Computed values

amorphous SiO$_2$ surface bearing 4.1 OH groups per nm², reaction O-H* + Ru(EtCp)(dmpd) → O-Ru(EtCp)* + Hdmpd (Ru(EtCp)(dmpd) = (2,4-dimethylpentadienyl)(ethylcyclopentadienyl)ruthenium) at a full inhibitor layer of acetic acid (bound by AcOH + OH* → C2H3O2* + H2O; 3.4 per nm²), surface cell area 1.45 nm² by HSE06-D3(BJ)//r²SCAN+rVV10 (remark: not checked against measurements; crowded by its periodic images; from a constrained structure, not a true saddle; one patch of a glass that a learned potential made; the slab has a lower form) → activation barrier from the adsorbed state 1.97 eV
H2O adsorbed on TiN(111), with a full layer of O in the places of the next N, coverage 1.08 per nm², intact by r²SCAN+rVV10 (remark: an idealized termination) → energy cost of deforming the surface to its adsorbed geometry 0.51 eV, distortion energy of the adsorbate, E$_{dist}$,ads 0.01 eV, interaction energy between the deformed adsorbate and the deformed surface -0.80 eV, non-local van der Waals contribution to the adsorption energy -0.11 eV, change in zero-point energy upon adsorption 0.10 eV, largest harmonic wavenumber of the adsorbed species 3837 1/cm
AlHMe2 adsorbed on bare α-Al2O3(0001), coverage 0.73 per nm², reacted: split into AlCH3 (on O), H (on Al) and CH3 (on Al), 1 Al-H and 1 Al-C bonds opened by r²SCAN+rVV10 → non-local van der Waals contribution to the adsorption energy -0.32 eV
c-[C(CHCH$_2$)CHCHCHCHCH]* + O* → c-[C(CHCH)CHCHCHCHCH]* + OH* on Mo(110) by harmonic transition-state theory on RPBE//rev-vdW-DF2 → 200 °C forward rate constant per site at unit coverages, log10(k/s⁻¹) -1.2, 300 °C forward rate constant per site at unit coverages, log10(k/s⁻¹) 1.3, 400 °C forward rate constant per site at unit coverages, log10(k/s⁻¹) 3.1, log10 of the reverse rate coefficient in s⁻¹ per surface site at 300 °C, for unit coverages of the reacting species 8.6
neutral Cl atom interacting with a neutral Zn atom in vacuum, lowest state found, head-on (180° c.m. scattering), c.m. energies by scalar-relativistic CCSD(T) (remark: not checked against measurements) → distance of closest approach r$_0$ at E = 1 eV 1.664 Å, distance of closest approach r$_0$ at E = 3 eV 1.578 Å, distance of closest approach r$_0$ at E = 10 eV 1.409 Å, distance of closest approach r$_0$ at E = 30 eV 1.194 Å, distance of closest approach r$_0$ at E = 100 eV 0.920 Å, distance of closest approach r$_0$ at E = 300 eV 0.701 Å
reduced-density amorphous InGaZnO$_4$ (ρ = 5.53 g cm⁻³), Zn atom (neighbours O at 1.97, 2.00, 2.02, 2.08 and 2.27 Å; nearest metal Ga at 2.77 Å; 2.77 Å from the defect) at interstitial H (charge 0; as H on metal; nearest metals Zn at 1.8 Å, Zn at 1.8 Å, Zn at 2.8 Å, Ga at 3.1 Å and Ga at 3.1 Å) by HSE06 on r²SCAN geometries (remark: a learned potential made the glass; the structure isn't a minimum in HSE06; the isotropic part lacks core polarization; this form is never the stable one in HSE06) → isotropic ⁶⁷Zn hyperfine coupling constant -8.7 MHz, smallest-magnitude principal component of the zinc-67 hyperfine interaction -8.2 MHz, intermediate-magnitude ⁶⁷Zn A-tensor principal component -8.7 MHz, largest-magnitude principal value of the ⁶⁷Zn hyperfine tensor -9.2 MHz
gaseous furan by r²SCAN-D4//ωB97X-D3(BJ) → ionization energy (adiabatic) 8.59 eV
bare Cu(111), bis(ethylcyclopentadienyl)ruthenium adsorbed on a full inhibitor layer of pyrrole (bound by pyrrole → C4H4N* + ½ H2; 4.0 per nm²), less one molecule per cell,, 1.48 nm² cell by transition-state theory on r²SCAN+rVV10 (remark: not checked against measurements; with estimated vibrations) → k$_B$ T² d ln k$_{des}$/dT for molecular desorption at 250 °C 1.00 eV, log10 of the prefactor of molecular desorption in s⁻¹ at 250 °C 18.2, 150 °C rate constant for desorption as the intact molecule, as log10(k/s⁻¹) 6.4, 250 °C rate constant for desorption as the intact molecule, as log10(k/s⁻¹) 8.7, 350 °C rate constant for desorption as the intact molecule, as log10(k/s⁻¹) 10.2
an isolated pair of neutral Pd and I atoms, lowest electronic state found, spin-unrestricted by scalar-relativistic ωB97M-V (remark: unlike r2SCAN's) → excess of α over β electrons at an interatomic distance of 0.4 Å 1
amorphous MoO$_3$ with 4.1 × 10¹⁴ OH/cm² (model of Mo native oxide), bis(tert-butylimido)bis(dimethylamido)molybdenum adsorbed, 1.46 nm² slab cell, gas phase at 10 Pa by transition-state theory on HSE06-D3(BJ)//r²SCAN+rVV10 (remark: not checked against measurements; an electron probably moves on adsorption; one patch of a glass that a learned potential made; the adsorbed molecule is an ion) → log10 θ$_{mol}$,eq (fractional, non-reactive) at 250 °C -0.3
dissociation of Mo(NH)Cl$_4$* into MoCl$_4$* and NH* on Mo/N-terminated β-Mo$_2$N(001) by harmonic transition-state theory on RPBE//rev-vdW-DF2 → 200 °C forward rate constant, log10(k/s⁻¹) -1.7, 300 °C forward rate constant, log10(k/s⁻¹) 0.9, 400 °C forward rate constant, log10(k/s⁻¹) 2.8, log10 of the reverse rate coefficient in s⁻¹ per surface site at 300 °C, for unit coverages of the reacting species -1.9
a-In–Ga–Zn–O with cation ratio In:Ga:Zn = 4:1:1, In atom (bonded to 6 O; 3.64 Å from the defect) at interstitial H (charge -1; as a hydroxyl; nearest metals Ga at 2.4 Å, In at 2.6 Å, In at 2.7 Å, In at 2.8 Å and In at 3.2 Å) by LAK on r²SCAN geometries (remark: such values missed their lab check, which had only other elements; a learned potential made the glass; metals trap two of the electrons, and in HSE06 such forms are almost never as stable as charge +1; includes a lasting rearrangement of the glass) → ¹¹⁵In C_Q 238 MHz